cubic Cu₃NiP₄Ru₄ (P4̄3m, #215) by r²SCAN → formation energy per atom -0.39 eV/atom
monoclinic HgPS₂Se (C2/m, #12) by r²SCAN+D3(BJ) → formation energy per atom -0.28 eV/atom
orthorhombic C₃Pb₇ (Imm2, #44) by LDA (remark: doubtful: it includes the strain energy of another functional's geometry) → formation energy per atom 1.04 eV/atom
monoclinic Al₂S₂Te (Cc, #9) by vdW-DF-cx (remark: doubtful: it includes the strain energy of another functional's geometry) → formation energy per atom -0.86 eV/atom